First-principles data

[r²SCAN] tetragonal LaZnGaAl₂ [I4̄m2]: states at the Fermi level per eV per atom of its element (La 5d) = 0.27, states at the Fermi level per eV per atom of its element (La 4f) = 0.10, states at the Fermi level per eV per atom of its element (Zn 3d) = 0.007, states at the Fermi level per eV per atom of its element (Ga 4s) = 0.056, states at the Fermi level per eV per atom of its element (Ga 4p) = 0.12, states at the Fermi level per eV per atom of its element (Al 3p) = 0.18
[r²SCAN] tetragonal Ti₄WRu₅ [P4/mmm]: states at the Fermi level per eV per atom of its element (Ti 3d) = 0.31, states at the Fermi level per eV per atom of its element (W 5d) = 1.08, states at the Fermi level per eV per atom of its element (Ru 4d) = 0.28